Computed values

HSE06 run on Sn₂V₂CGe₃ [Pmm2], on the lattice of Sn2Si2CGe3 (remark: doubtful: the cell isn't fully relaxed) finished: magnetization M = 0.47 μB per atom
optPBE-vdW run on Ni₂SnPbO₆ [R3] finished: magnetization M = 0.40 μB per atom
PBEsol run on Ti3Cu [Fm-3m] finished: magnetization M = 0.24 μB per atom
rVV10 run on CoRh3O8 [R-3m] finished: magnetization M = 0.11 μB per atom
LDA run on GdAgO [P4/nmm] finished: magnetization M = 2.32 μB per atom
WC run on CrMoPt₈ [P4/m] finished: magnetization M = 0.17 μB per atom
MN15-L run on Fr₂MoOI₅ [I4mm], -4.5% uniaxial strain along [110] (remark: not the ground state) finished: magnetization M = 0.11 μB per atom
r²SCAN+rVV10 run on TiCoGe [P6̄2m], -3.6% uniaxial strain along [11-20] finished: magnetization M = 0.15 μB per atom
r²SCAN-L run on YFeB₂O₆ [R3̄] (remark: not the ground state) finished: magnetization M = 0.50 μB per atom
r²SCAN+D3(BJ) run on V3MoS5Se3 [P3m1], on the lattice of W3MoS5Se3 finished: magnetization M = 0.24 μB per atom
r2SCAN run on Ag2RuBr6 [Fm-3m] (remark: not the ground state) finished: magnetization M = 0.22 μB per atom
HSE12s run on PtMnTe₄ [P2/m] (remark: not the ground state) finished: magnetization M = 0.59 μB per atom
r2SCAN run on ScNb₂Mn₃ [P4/mmm], at 8 GPa (remark: doubtful: the cells may be in different spin or electronic states, so their differences needn't come from the stated change) finished: magnetization M = 0.23 μB per atom
PBEsol+SOC run on RhCu [R3̄m], on the lattice of PtCu finished: magnetization M = 0.00 μB per atom
vdW-DF-cx run on chromium tetraphosphide (CrP₄) [Immm] finished: magnetization M = 0.33 μB per atom
r²SCAN+rVV10 run on CdHg2MnS4 [Cm] (remark: not the ground state) finished: magnetization M = 0.62 μB per atom